formula  space group  system  method  result
ZrHfO4  #65  -  PBEsol  lattice constant a 6.827 Å; lattice constant b 6.842 Å; lattice constant c 3.220 Å; density 7.368 g/cm³; mean distance to the nearest neighbour 2.080 Å; mean distance from Hf to its 6 nearest neighbours 2.080 Å
rock-salt ZrN  Fm-3m  F substituting for N, 1 in 16  r²SCAN  lattice constant a 4.606 Å; mean distance from the doped site to its 6 nearest neighbours 2.490 Å; change in volume per atom 1.216 %